TiMo2S6 (P-31m) / LDA / DOS within ~0.2 eV of E_F: 0.512 states/eV per atom